r²SCAN gives Ta6AlSn (Pm-3) a number of 5d electrons per tantalum atom in filled states of 4.1, a centre of gravity of the occupied Ta 5d states with respect to the Fermi energy of -1.93 eV, a number of 3p electrons per aluminum atom in filled states of 2.4, a centre of gravity of the occupied Al 3p states with respect to the Fermi energy of -2.74 eV, a number of 5s electrons per tin atom in filled states of 1.2 and a centre of gravity of the occupied Sn 5s states with respect to the Fermi energy of -8.75 eV.

r²SCAN+rVV10 predicts that monoclinic H2ICl2 (C2/c) has a number of 1s electrons per hydrogen atom in filled states of 0.4, a centre of gravity of the occupied H 1s states with respect to the Fermi energy of -6.65 eV, a number of 5p electrons per iodine atom in filled states of 5.0, a centre of gravity of the occupied I 5p states with respect to the Fermi energy of -2.11 eV, a number of 3p electrons per chlorine atom in filled states of 5.3 and a centre of gravity of the occupied Cl 3p states with respect to the Fermi energy of -3.58 eV.

r²SCAN+rVV10 gives monoclinic sodium titanium selenide Na4TiSe4 (C2/c) a number of 3d electrons per titanium atom in filled states of 2.7, an occupied Ti 3d band centre relative to the VBM of -1.92 eV, a number of 4p electrons per selenium atom in filled states of 5.0 and an occupied Se 4p band centre relative to the VBM of -1.70 eV.

r²SCAN+rVV10 gives C6H6ClN (Pnma) a number of 3p electrons per chlorine atom in filled states of 5.1 and an occupied Cl 3p band centre relative to the VBM of -4.00 eV.

r²SCAN gives triclinic intermetallic MgAu8Ga2 (P-1) a number of 5d electrons per gold atom in filled states of 9.7, a centre of gravity of the occupied Au 5d states with respect to the Fermi energy of -4.75 eV, a number of 4s electrons per gallium atom in filled states of 1.4, a centre of gravity of the occupied Ga 4s states with respect to the Fermi energy of -7.01 eV, a number of 4p electrons per gallium atom in filled states of 2.6 and a centre of gravity of the occupied Ga 4p states with respect to the Fermi energy of -4.22 eV.

r²SCAN gives orthorhombic thallium dihydrogen phosphite (Pna21) a number of 6s electrons per thallium atom in filled states of 1.9, an occupied Tl 6s band centre relative to the VBM of -2.40 eV, a number of 6p electrons per thallium atom in filled states of 0.5, an occupied Tl 6p band centre relative to the VBM of -2.83 eV, a number of 1s electrons per hydrogen atom in filled states of 0.7 and an occupied H 1s band centre relative to the VBM of -5.32 eV.

r²SCAN+rVV10 gives monoclinic C16H10 (P21/c) a number of 2p electrons per carbon atom in filled states of 3.1, an occupied C 2p band centre relative to the VBM of -5.37 eV, a number of 1s electrons per hydrogen atom in filled states of 0.7 and an occupied H 1s band centre relative to the VBM of -6.08 eV.

r²SCAN predicts that triclinic intermetallic Au6ZnGa (P-1) has a number of 5d electrons per gold atom in filled states of 9.7, a centre of gravity of the occupied Au 5d states with respect to the Fermi energy of -4.64 eV, a number of 3d electrons per zinc atom in filled states of 10, a centre of gravity of the occupied Zn 3d states with respect to the Fermi energy of -7.71 eV, a number of 4s electrons per gallium atom in filled states of 1.5 and a centre of gravity of the occupied Ga 4s states with respect to the Fermi energy of -6.68 eV.

r²SCAN predicts that tetragonal samarium iridium silicide SmIr2Si2 (P4/nmm) has a number of 5d electrons per samarium atom in filled states of 2.2, a centre of gravity of the occupied Sm 5d states with respect to the Fermi energy of -2.95 eV, a number of 5d electrons per iridium atom in filled states of 8.1, a centre of gravity of the occupied Ir 5d states with respect to the Fermi energy of -3.43 eV, a number of 3p electrons per silicon atom in filled states of 2.7 and a centre of gravity of the occupied Si 3p states with respect to the Fermi energy of -4.21 eV.

r²SCAN predicts that monoclinic RbPa(BO3)2 (C2/c) has a number of 4p electrons per rubidium atom in filled states of 6.0, an occupied Rb 4p band centre relative to the VBM of -8.46 eV, a number of 6d electrons per protactinium atom in filled states of 1.6, an occupied Pa 6d band centre relative to the VBM of -3.45 eV, a number of 5f electrons per protactinium atom in filled states of 1.4 and an occupied Pa 5f band centre relative to the VBM of -1.92 eV.

r²SCAN predicts that Cu2Cr3SbS8 (R-3m) has a number of 3d electrons per copper atom in filled states of 9.7, a centre of gravity of the occupied Cu 3d states with respect to the Fermi energy of -1.96 eV, a number of 3d electrons per chromium atom in filled states of 4.7, a centre of gravity of the occupied Cr 3d states with respect to the Fermi energy of -2.49 eV, a number of 5s electrons per antimony atom in filled states of 1.5 and a centre of gravity of the occupied Sb 5s states with respect to the Fermi energy of -10.48 eV.

r²SCAN predicts that tetragonal intermetallic CaScSn6 (P4/mmm) has a number of 3d electrons per scandium atom in filled states of 1.9, a centre of gravity of the occupied Sc 3d states with respect to the Fermi energy of -2.05 eV, a number of 5s electrons per tin atom in filled states of 1.6, a centre of gravity of the occupied Sn 5s states with respect to the Fermi energy of -7.07 eV, a number of 5p electrons per tin atom in filled states of 2.7 and a centre of gravity of the occupied Sn 5p states with respect to the Fermi energy of -3.30 eV.